First-principles data

UB2O6 [C2/c] by r2SCAN and r2SCAN+rVV10 → static ε$_{r}$ 7
beryllium selenide [P6$_{3}$/mmc] by r2SCAN (remark: has imaginary modes) → lowest phonon frequency ω$_{min}$ (imaginary shown as negative) -226 cm^-1, maximum phonon frequency 514 cm^-1
SrAg$_{2}$TiS$_{4}$ [I222] by r2SCAN → Fröhlich α (electrons) 1.67, electron polaron stabilization energy 39 meV, dimensionless Fröhlich hole–phonon coupling constant 0.918, hole-polaron binding energy E$_{b}$ 21 meV, polaron effective mass m$_{p}$* (holes) 0.35 m_0, average energy of the polar longitudinal-optic modes 23 meV
KZn(BH4)3 [R3] by r2SCAN → mean K on-site force constant 19 N/m, mean Zn on-site force constant 141 N/m, mean B on-site force constant 491 N/m, mean H on-site force constant 139 N/m